Calculated properties

Co(acac)3 adsorbed on Si-terminated CoSi2(111) precovered with 2.0 N(CH3)2 per nm², 1.49 nm² cell, acac: acetylacetonate by RPBE//rev-vdW-DF2 (remark: the same calculation in rev-vdW-DF2 missed its lab check on clean surfaces; it binds differently on the clean surface) -> shift in adsorption energy vs. the clean surface (positive if weaker) -0.99 eV
bare Si(111), with adatoms and rest atoms (2×2), one impact of a neutral 25 eV Ar atom, incident along the normal, on a line that passes 1.28 Å from Si 1.3 Å below the top and 1.35 Å from Si 1.8 Å below the top, slab at 0 K, depths below the host's highest atom, negative above it by r2SCAN molecular dynamics (remark: one trajectory, not a mean) -> depth z of the projectile 1.2 fs into the simulation -2.27 Å, depth z of the projectile 7.1 fs into the simulation -1.62 Å, depth z of the projectile 13 fs into the simulation -0.97 Å, depth z of the projectile 19.2 fs into the simulation -0.32 Å, depth z of the projectile 25.9 fs into the simulation 0.31 Å, depth z of the projectile 27.4 fs into the simulation 0.44 Å
InGaZnO4 glass, one Kr atom, at one cell's bottleneck, in a ring of 3 In, 3 Zn and 6 O atoms, centred 2.04 Å from the nearest atom of the undisturbed glass, closest contact Kr to O 2.64 Å by r2SCAN+rVV10 (remark: a learned potential made the glass; bonds of the glass change; a lower path may be missing) -> length of the diffusive jump over the energy barrier 2.4 Å, largest net host-atom displacement for the hop across the barrier 1.8 Å, saddle-point energy of that single hop relative to its higher-energy endpoint (lower-precision settings) 0.05 eV, ΔE‡ for that one hop from the deeper to the shallower site (coarser settings) 1.95 eV
AuAl2 [Fm-3m], Pt migration by the vacancy mechanism, starting from Pt on Al's site and a vacancy of Al, whose lowest pair has Pt moved to Au's site by r2SCAN meta-GGA (remark: not checked against measurements; the host rearranges differently round the pair and the lone vacancy) -> solute–vacancy binding enthalpy at 0 K (positive when the pair is bound) 0.92 eV
Rh in place of one Si atom 2.6 Å below the Si/Ti-terminated Ti5Si3(0001) surface by rev-vdW-DF2 -> vertical offset of Rh above the highest atoms of the clean substrate -2.52 Å, Rh offset from the lattice site 0.12 Å, minimum Rh–Ti interatomic distance 2.49 Å, minimum Rh–Si interatomic distance 2.72 Å, Bader charge on Rh -1.76 e, maximum displacement of the host atoms 0.25 Å
near-interface Ge dangling bond (back bonds: 2 Ge, 1 O) in Al2O3 on Ge(001), 0.3 Å into the Ge from interface 2, the lower (001) face of Ge against Al2O3, total charge 0, reaction: Ge-H → bare Ge + H on a nearby anion by HISS (remark: one path at one site in one model; not checked against measurements) -> forward activation energy 0.56 eV
zinc-blende BP, F dopant on a P site (F_P), charge state -1, 1 unpaired electron, off-center F by HSE06 (partly with r2SCAN force constants) + T-matrix (remark: not checked against measurements; leaves out scattering by the defect's spin or reorientation; from a small supercell, whose images affect the defect strongly) -> frequency of the lowest phonon-scattering resonance, sharp or broad, determined from scattering phase shifts 4.6 THz
Na2Si2O5 glass, one Ar atom, guest in the most stable position of one cell, its centre 2.35 Å from the nearest atom of the empty glass, nearest guest–host pair Ar–Na at 2.73 Å by rev-vdW-DF2 on r2SCAN+rVV10 geometries (remark: not checked against measurements; a learned potential made the glass) -> binding energy of the dissolved species in the host (free gas as zero, negative if bound) 0.52 eV
GaN(10-10), with one NH2 on each top Ga and one H on each top N, band of the Hf-Cl stretch of Cl bonded to Hf (one mode per cell) at the reacting site after the step N-H* + HfCl4 → N-HfCl3* + HCl, 1.0 nm² cell by r2SCAN+rVV10 (remark: not checked against measurements; the product may have lower forms) -> per-cell infrared absorption intensity for light polarized normal to the surface 35 km/mol
uncovered AlN(10-10), band of the symmetric N-C stretch of CH3 bonded to N (the lower in wavenumber of 2 such; one mode per cell) at the reacting site after the step Hf(NMe2)4 → Hf(NMe2)3* + NMe2*, 0.9 nm² surface cell by r2SCAN+rVV10 (remark: the product may have lower forms) -> harm. freq. 899 1/cm, harmonic wavenumber after deuteration (H → D) 795 1/cm
4H-CSi [P63mc], As–Cl defect pair (As_Si–Cl_C), 4H polytype, charge +1, spin 1/2, on the hexagonal site of C and the hexagonal site of Si, about Cs symmetry, nucleus: Si with 4 C at 1.88 to 1.90 Å, 2.65 Å from the atom with the most spin, mean of 2 alike by PBEsol on HSE06 geometries -> spin density integrated over the atom's Voronoi cell 0.044 electrons
amorphous Ga-Zn-O with Ga:Zn = 1:5, O atom (neighbours Zn at 1.95 Å (which has 4 O), Zn at 1.97 Å (4 O), Zn at 1.99 Å (4 O), Zn at 2.01 Å (4 O); 2.16 Å from the defect) at an O vacancy (charge +2; the missing O was bonded to 4 Zn; nearest metals Zn at 2.1 Å, Zn at 2.4 Å, Zn at 2.5 Å, Zn at 2.5 Å and Zn at 3.0 Å), 1 eV broadening applied, energy calibrant: measured ZnO peak by LAK with a full core hole on r2SCAN geometries (remark: such values missed their lab check; a learned potential made the glass) -> O K-edge absorption onset at a cross section of 0.25 Mb 531.92 eV, O K-edge XAS intensity-weighted average energy (IWAE, 528–548 eV) 538.69 eV, energy position of peak 1 of 3 in the O K-edge X-ray absorption near-edge structure 533.9 eV, E_peak (O K-edge XAS, 2nd of 3 peaks) 537.5 eV, energy of the 3rd of 3 absorption maxima at the oxygen K edge 547.3 eV
product complex of the gas-phase protolysis Rh(cod)Cp + PH3 → Rh(PH2)(cod) + CpH, singlet; cod: 1,5-cyclooctadiene by r2SCAN-D4//ωB97X-D3(BJ) (remark: not checked against measurements) -> enthalpy change from the free reactants at 298 K 48.2 kJ mol⁻¹
reaction Ni(CH2CHCH2)(Cp)* → Ni(Cp)* + CH2CHCH2* on Ni-terminated δ-Ni2Si(100) (axes b < a < c) precovered with 1.9 CH2CHCH2 per nm², supercell area of 1.05 nm² by harmonic transition-state theory on r2SCAN+rVV10//rev-vdW-DF2 (remark: the same calculation in rev-vdW-DF2 missed its lab check on clean surfaces' barriers; the layer rearranges into a higher form than its reference, and a lower one may exist; an adsorbate's ring lies on the surface, and has nearly left its metal; no saddle was found on the path; may be too fast, as any rise to the separated fragments isn't counted) -> log10(k1/s⁻¹), forward step, T = 200 °C 6.6, log10(k1/s⁻¹), forward step, T = 300 °C 8.0, log10(k1/s⁻¹), forward step, T = 400 °C 9.0
Si2W [I4/mmm], N bound to the Si vacancy, 1 Si and 4 W around the nitrogen atom by r2SCAN meta-GGA -> ħω_min of the three N normal modes (frozen host) 55 meV, ħω_2 of N in the frozen host (ω1 ≤ ω2 ≤ ω3) 55 meV, vibrational quantum hν of N in a rigid host (stiffest of three modes) 66 meV
W diffusion along the Σ7 (21-30)[0001] symmetric tilt grain boundary in hcp Ru by DFT (PBEsol) (remark: the same calculation in r2SCAN missed its lab check) -> sum of migration energy along [0001] and any defect formation energy 2.89 eV, sum of migration energy along [4-510] and any defect formation energy 3.97 eV
amorphous Ga-Zn-O with Ga:Zn = 2:1, O atom (bonded to 2 Ga and 2 Zn; 2.71 Å from the defect) at interstitial H (charge -1; as H on metal; nearest metals Ga at 1.6 Å, Zn at 2.5 Å, Zn at 3.0 Å, Zn at 3.1 Å and Zn at 3.2 Å) by LAK on r2SCAN geometries (remark: such values missed their lab check; a learned potential made the glass; usually not the lowest form at this charge) -> ¹⁷O quadrupole coupling constant (C_Q) 2.48 MHz
bare Al(111), surface Al atom (bonded to 6 Al, and to F of the adsorbate; 0.4 Å above the adsorbate-free surface's top heavy atom; one of 2 alike) beside reacted F2 (split into 2 × F (on Al)), coverage 0.91 per nm² by RPBE ΔSCF on r2SCAN+rVV10 geometries (remark: its lab check passed, but had no case like this; other products may be lower) -> Al 2p3/2 binding energy (referenced to the Fermi level, calibrated to one measured line) 72.93 eV, aluminum 2p3/2 core-electron binding energy shift (ΔCEBE) from the same level in the substrate 0.29 eV
NaCl-type SrO with 1 Be substituted for Sr per 16 formula units, sp. gr. R3m, zero applied stress, pseudo-cubic basis with c ≥ b ≥ a by r2SCAN+rVV10 (remark: this method missed its lab check) -> soft-mode frequency (E ∥ a) 218 1/cm, soft-mode frequency along the b axis 218 1/cm, wavenumber of the soft transverse optical phonon polarised along c 218 1/cm, soft-mode fraction of the ionic dielectric tensor component ε_ion,aa 0.31, fractional soft-mode contribution to ε_ion along b 0.31, relative contribution of the soft mode to the lattice dielectric constant along c 0.31
bare Pt(111), ordered monolayer of the phosphonic acid C8H19O3P (R-PO(OH)2 → RPO3* + H2, R = octyl), 4.28 molecules per nm², 2 per cell by r2SCAN+rVV10 on rev-vdW-DF2 geometries (remark: this kind of calculation missed its lab check; such changes were mostly too negative) -> overlayer-induced change in work function ΔW -1.46 eV
Cu [Fm-3m], kink on the close-packed B-type step (triangular microfacet) on the (111) surface, derived from the unreconstructed high-index (13 15 7) face with one kink every 8.8 Å and 7.3 Å wide terraces by RPBE on rescaled PBEsol geometries (remark: the same calculation in r2SCAN+rVV10 missed its lab check; not converged with the slab's thickness or the k-mesh) -> average distance between independent, thermally generated kinks as estimated at 25 °C 9.6 nm
SbH2⁻ + NiPr2 channel of dissociative attachment to SbH2(NiPr2) in the gas phase by ωB97M-V//ωB97X-D3(BJ) (remark: not checked against measurements) -> thermochemical threshold at 0 K 0.64 eV
In2O3 in the amorphous phase, O atom (bonded to 4 In at 2.17 to 2.37 Å), pristine, quenched model 5 by HSE06 on r2SCAN geometries (remark: such values missed their lab check; a learned potential made the glass) -> ¹⁷O quadrupole coupling constant (C_Q) -3.00 MHz
gas-phase protolysis Co(tmeda)Cl2 + CH3CH(CH3)OH → Co(CH3CH(CH3)O)(tmeda)Cl + HCl, tmeda: tetramethylethylenediamine by collision-limit rate theory on PW6B95-D3(BJ)//ωB97X-D3(BJ) (remark: the same calculation in ωB97M-V missed its lab check on rates; no saddle was found, and the real rate may be far lower) -> log10 rate constant (upper bound, cm3 molecule-1 s-1, 100 °C, high-P limit) -23.7, log10 rate constant (upper bound, cm3 molecule-1 s-1, 200 °C, high-P limit) -21.2, log10 rate constant (upper bound, cm3 molecule-1 s-1, 300 °C, high-P limit) -19.5, log10 rate constant (upper bound, cm3 molecule-1 s-1, 400 °C, high-P limit) -18.3
single S atom inserted into amorphous MoN, average over simulation cells, without tunneling correction by r2SCAN + harmonic transition-state theory (remark: not checked against measurements; a most stable site has a host atom moved to another place, and a lower one may have been missed; an unconverged hop may be higher; leaves out a cell with no converged saddle; for H in metallic glasses such barriers are mostly above the measured ones; a learned potential made the glass; may be off by several orders of magnitude) -> log10 of the diffusion coefficient in m²/s at 25 °C -73.9, log10 of the diffusion coefficient in m²/s at 100 °C -60.5, log10 of the diffusion coefficient in m²/s at 400 °C -36.7
amorphous In-Ga-Zn-O (In:Ga:Zn = 2:1:3), Zn atom (bonded to 4 O; 3.00 Å from the defect) at interstitial H (charge -1; as H on metal; nearest metals Zn at 1.6 Å, Zn at 1.7 Å, Zn at 2.8 Å, Zn at 2.8 Å and Ga at 3.0 Å) by HSE06 on r2SCAN geometries (remark: such values missed their lab check; a learned potential made the glass; usually not the lowest form at this charge) -> C_Q (e²qQ/h) of ⁶⁷Zn -19.0 MHz
GaP, Sn dopant on a P site (Sn_P), charge 0, spin 1/2, about C1 symmetry, nucleus: Sn with 4 Ga at 2.52 to 2.66 Å, part of the defect and with the most spin by r2SCAN on HSE06 geometries -> spin density integrated over the atom's Voronoi cell 0.260 electrons
amorphous In-Ga-O with In:Ga = 1:5, Ga atom (bonded to 5 O at 1.90 to 2.02 Å), pristine, quenched model 5 by r2SCAN meta-GGA (remark: such values missed their lab check; a learned potential made the glass) -> ⁷¹Ga quadrupolar coupling constant C_Q 14.4 MHz, quadrupolar asymmetry 0.20
amorphous In-Ga-Zn-O (In:Ga:Zn = 3:1:1), In atom (bonded to 6 O; 3.73 Å from the defect) at an O vacancy holding one H (charge +1; as H on metal; the missing O was bonded to 4 In; nearest metals In at 2.1 Å, In at 2.2 Å, In at 2.6 Å, In at 2.6 Å and In at 3.7 Å) by r2SCAN meta-GGA (remark: such values missed their lab check, which had only other elements; a learned potential made the glass) -> C_Q(¹¹⁵In) 160 MHz, quadrupolar asymmetry 0.87
gaseous SiI4, name: silicon tetraiodide by G0W0@ωB97X-D3(BJ)//ωB97X-D3(BJ) -> binding energy of occupied level 1 counted down from the HOMO, degenerate levels counted once 9.7 eV, binding energy of occupied level 2 counted down from the HOMO, degenerate levels counted once 10.3 eV, binding energy of occupied level 3 counted down from the HOMO, degenerate levels counted once 10.8 eV, binding energy of occupied level 4 counted down from the HOMO, degenerate levels counted once 12.7 eV, binding energy of occupied level 5 counted down from the HOMO, degenerate levels counted once 16.3 eV
(110) face of bare tantalum, ordered monolayer of the carboxylic acid C8H8O2 (R-COOH → RCOO* + ½ H2, R = benzyl), Γ = 5.21 molecules nm⁻², 2/cell by optB88-vdW on rev-vdW-DF2 geometries (remark: not checked against measurements; noisy by about 0.05 eV) -> bare-surface work function Φ0 4.99 eV
amorphous In-Ga-Zn oxide (In:Ga:Zn = 3:2:1), O atom (bonded to 2 In and 1 Ga at 1.85 to 2.25 Å), defect-free, quenched sample 8 by r2SCAN meta-GGA (remark: such values missed their lab check; a learned potential made the glass) -> ¹⁷O quadrupole coupling constant (C_Q) 5.05 MHz, quadrupolar asymmetry 0.43